Computed values

TlCaBr3 [Pm-3m], at the lattice parameters of CsCaBr3 / DFT-r2SCAN (remark: doubtful) / hole effective mass (harmonic mean over directions) 1.603 m0
KGaSTe [R3m] / DFT-PBEsol (remark: doubtful) / hole effective mass (harmonic mean over directions) 0.972 m0
Be2MgZn2O5 [Cm], -1.5% biaxial strain in the (001) plane / DFT-PBEsol (remark: doubtful) / hole effective mass (harmonic mean over directions) 1.619 m0
Al8Te3Se3S2 [Pm] / r²SCAN+D3(BJ) / hole effective mass (harmonic mean over directions) 0.339 m0
SnSi4C5 [P3m1], (0001)-plane biaxial strain: +0.75% / DFT-r2SCAN / hole effective mass (harmonic mean over directions) 0.588 m0
Li2BiNbO6 [R3] / revPBE (remark: doubtful) / hole effective mass (harmonic mean over directions) 2.930 m0
CaSnO2 [Pmma] / SCAN / hole effective mass (harmonic mean over directions) 0.466 m0
SnGeSiN4 [Pm], biaxially strained by -3.6% in the (100) plane, cell otherwise fixed / DFT-PBE (remark: doubtful) / hole effective mass (harmonic mean over directions) 2.356 m0
Li4SrSe2I2 [P4/mmm] / LAK / hole effective mass (harmonic mean over directions) 0.786 m0
Al3PAs2 [Imm2] / DFT-r2SCAN / hole effective mass (harmonic mean over directions) 0.301 m0 / isotropic shear modulus μ (Hill approximation) 47.14 GPa / polycrystalline Young's modulus (Hill) 118.3 GPa / Hill-averaged Poisson ratio 0.255 / empirically predicted hardness H_V 7.118 GPa
In2Sc3N5 [C2/m] / DFT-PBEsol / hole effective mass (harmonic mean over directions) 0.498 m0
rock-salt MgO, under uniaxial strain of +1.5% in the [110] direction, other dimensions fixed / PBE+D3(BJ) / hole effective mass (harmonic mean over directions) 0.857 m0 / strain energy per atom 1.924 meV per atom / σ (uniaxial, tension positive) 4.894 GPa